Simulation summary

compound & symmetry & system & functional & remark & result \\
\hline
ordered Sr$_{0.5}$Ca$_{0.5}$B$_2$C$_2$ & I422 & - & AM05 & - & hole effective mass (harmonic mean over directions) 0.492 m_0; energy of mixing ΔE$_{mix}$ (reference states: SrB$_2$C$_2$ and CaB$_2$C$_2$, both in space group I4/mcm) 12.03 meV atom⁻¹ \\
ordered GeS$_{0.25}$Se$_{0.75}$ & Cmc2$_1$ & 2D form, 1 layer thick & HLE16 & - & hole effective mass (harmonic mean over directions) 0.293 m_0 \\
lanthanum disilicate & C2/m & - & r²SCAN & doubtful & hole effective mass (harmonic mean over directions) 2.314 m_0 \\
Ca$_6$SeS$_5$ & C2/m & - & GLLB-SC & - & hole effective mass (harmonic mean over directions) 0.597 m_0 \\
InAlTe$_3$ & Cmc2$_1$ & - & r2SCAN+D3(BJ) & doubtful & hole effective mass (harmonic mean over directions) 0.724 m_0 \\
KLaSSe & R3m & - & r²SCAN & - & hole effective mass (harmonic mean over directions) 0.800 m_0 \\
ordered GaSe$_{0.75}$S$_{0.25}$ & Cm & 2D form, 2-layer-thick film & r2SCAN+D4 & - & hole effective mass (harmonic mean over directions) 3.173 m_0 \\
SiGe3C4 & Amm2 & - & r²SCAN & - & hole effective mass (harmonic mean over directions) 0.842 m_0; Hill shear modulus 137.1 GPa; aggregate Young's modulus Y (VRH) 329.5 GPa; energy of mixing ΔE$_{mix}$ (reference states: SiC and GeC, both in space group P42/mnm) 9.737 meV atom⁻¹; VRH Poisson's ratio 0.201; empirically predicted hardness H$_V$ 20.70 GPa \\
ordered Mg$_{0.5}$Cd$_{0.5}$SnO$_3$ & R3 & - & r²SCAN & - & hole effective mass (harmonic mean over directions) 2.214 m_0; Hill shear modulus 66.59 GPa; aggregate Young's modulus Y (VRH) 174.4 GPa; energy of mixing ΔE$_{mix}$ (reference states: CdSnO$_3$ and MgSnO$_3$, both in space group R$\bar{3}$) 8.741 meV atom⁻¹; VRH Poisson's ratio 0.310; longitudinal sound velocity v$_l$ (polycrystalline) 6.125 km s⁻¹ \\
YSbO$_3$ & R3m & - & mBJ & - & hole effective mass (harmonic mean over directions) 2.708 m_0 \\
Pd$_2$SnPbF$_{12}$ & R$\bar{3}$m & - & HLE17 & - & hole effective mass (harmonic mean over directions) 4.029 m_0 \\
BaPb$_3$O$_4$ & Pm & - & MVS & - & hole effective mass (harmonic mean over directions) 1.074 m_0 \\
CaSn$_2$S$_3$ & I4/mmm & - & optB88-vdW & - & hole effective mass (harmonic mean over directions) 0.115 m_0; Hill shear modulus 32.84 GPa; aggregate Young's modulus Y (VRH) 82.54 GPa; elastic modulus C$_{11}$ 102.0 GPa; elastic modulus C$_{12}$ 51.14 GPa \\
ordered Hg$_{0.5}$Mg$_{0.25}$Zn$_{0.25}$Se & I$\bar{4}$ & - & LDA & doubtful: the gap is so narrow that the bands may be inverted & hole effective mass (harmonic mean over directions) 0.102 m_0 \\
red lead & P2$_1$/c & - & mBJ & doubtful & hole effective mass (harmonic mean over directions) 1.825 m_0 \\
Cs$_2$AgCoI$_5$Cl & Cm & - & r²SCAN & doubtful & hole effective mass (harmonic mean over directions) 2.005 m_0 \\
ordered Cs$_{0.5}$Rb$_{1.5}$CdSnTe$_4$ & P222 & - & LDA & - & hole effective mass (harmonic mean over directions) 0.542 m_0 \\
Ge$_2$ZrF$_8$ & C2/m & 2D form, 2-layer-thick film & HSE06 & doubtful & hole effective mass (harmonic mean over directions) 1.593 m_0 \\
Cs$_2$CuMnI$_6$ & I4/mmm & - & PBEsol & doubtful: the gap is so narrow that the bands may be inverted & hole effective mass (harmonic mean over directions) 0.275 m_0 \\
Li2Al2SeTe3 & C2 & - & TASK & doubtful & hole effective mass (harmonic mean over directions) 0.597 m_0 \\
La$_2$SeF$_2$Cl$_2$ & R$\bar{3}$m & 2D form, 1 layer thick & MS-PBEl & - & hole effective mass (harmonic mean over directions) 0.649 m_0 \\
ordered Sn$_{0.25}$Ge$_{0.5}$Si$_{0.25}$Se$_{1.75}$S$_{0.25}$ & P1 & - & r²SCAN & doubtful & hole effective mass (harmonic mean over directions) 0.574 m_0 \\
BaSeP2O8 & C2/m & - & PBEsol & doubtful & hole effective mass (harmonic mean over directions) 2.562 m_0 \\
In$_3$Bi$_3$Te$_2$Se$_4$ & P1 & - & GAM & - & hole effective mass (harmonic mean over directions) 0.482 m_0; Hill shear modulus 4.42 GPa; aggregate Young's modulus Y (VRH) 12.04 GPa; largest normal-mode wavenumber at the simulation cell's Brillouin-zone center 136.8 cm^-1; VRH Poisson's ratio 0.363; longitudinal sound velocity v$_l$ (polycrystalline) 1.889 km s⁻¹ \\
Sn$_2$PtS$_6$ & R$\bar{3}$ & - & TASK & - & hole effective mass (harmonic mean over directions) 1.089 m_0 \\
SrGeN$_2$ & I$\bar{4}$2d & - & r²SCAN & - & hole effective mass (harmonic mean over directions) 1.004 m_0 \\
Mg$_2$VI$_6$ & C2/m & 2D form, 1 layer thick & HSE12 & - & hole effective mass (harmonic mean over directions) 1.077 m_0; maximum spin magnetic moment on a single atom 2.827 μB \\
ordered CdAl$_{1.5}$In$_{0.5}$O$_4$ & R$\bar{3}$m & - & SCAN+rVV10 & - & hole effective mass (harmonic mean over directions) 1.725 m_0; energy of mixing ΔE$_{mix}$ (reference states: CdIn$_2$O$_4$ and CdAl$_2$O$_4$, both in space group Fd$\bar{3}$m) 17.87 meV atom⁻¹ \\
Sc4SeS3Te2 & Cm & - & TM & - & hole effective mass (harmonic mean over directions) 0.488 m_0 \\
SrNiTeO$_6$ & P312 & - & PBEsol+U & doubtful & hole effective mass (harmonic mean over directions) 3.247 m_0 \\
BaScCuSe$_3$ & P2$_1$/m & - & TM & - & hole effective mass (harmonic mean over directions) 0.691 m_0 \\
ordered Ga$_2$GeSe$_{0.5}$S$_{0.5}$ & I$\bar{4}$ & - & mBEEF & doubtful: the cell isn't fully relaxed & hole effective mass (harmonic mean over directions) 0.214 m_0; energy of mixing ΔE$_{mix}$ (reference states: Ga$_2$GeS and Ga$_2$GeSe, both in space group I$\bar{4}$2d) 1.800 meV atom⁻¹ \\